Computed values

1. Zr$_3$Nb$_2$N$_6$ (space group P6$_3$/mmc): DFT-HSE06 computed band-gap energy 0.00 eV
2. ErCoSb (space group F-43m), double counting: fixed, bands: r2scan, kelvin: 600, wavelength: 5000: r2SCAN+DMFT at 600 K with no U on the anions and a fixed double counting (remark: 4f levels left out) PM-phase bandgap E$_g$ in the DMFT calculation of optical spectra 0.0 eV, DMFT reflectance at 5000 nm 89 %, DMFT absorption coefficient at 5000 nm 27.6 per μm, optical spectral weight ratio SW_DMFT/SW_band (0.5 eV cutoff) 81 %, α$_{sol}$ (flat surface, DMFT) 60 %, daylight transmittance of a 10 nm film of the metal from dynamical mean-field theory 35 %
3. Sr$_4$RuSi (space group P4/nmm): DFT-PBEsol bulk modulus 20 GPa
4. Zr$_3$TiNbBeB$_9$ (space group P3m1): phonons alone in r2SCAN, at 300 K electron λ$_{mfp}$ (300 K, r2SCAN) 35.6 nm
5. Be$_7$O$_6$S (space group R3), temperature: 300: DFT-HSE06 maximum directional lattice thermal conductivity κ$_{lat}$ at T = 300 K (BTE with HSE06 force constants) 69.76 W/mK, isotropic average of κ$_l$ at 300 K in the absence of isotopic disorder (HSE06 Boltzmann transport calculation) 66.24 W/mK, Γ$_{4ph}$/Γ$_{total}$ of heat-carrying modes (300 K, BTE, HSE06) 3.3 %, thermal-conductivity-weighted median phonon mean free path at 300 K from HSE06 BTE calculations 72.2 nm, κ$_L$ along a at 300 K (HSE06, BTE) 63.40 W/mK, κ$_{lat}$ along the b axis at 300 K from the phonon Boltzmann equation in HSE06 63.40 W/mK
6. HgV$_2$O$_6$ (space group Pbca): r2SCAN+D4 shear modulus 48 GPa, Young's modulus E 125 GPa
7. Y$_2$ThGe$_4$Si$_8$O$_4$ (space group R-3m): DFT-r2SCAN calculated density 4.59 g/cm³, decomposition energy ΔE$_d$ (compound minus competing phases) 12 meV per atom, cohesion energy 5.53 eV atom⁻¹
8. TiOBrF (space group Cmcm): r2SCAN+rVV10 atomic volume 18.0 Å³ per atom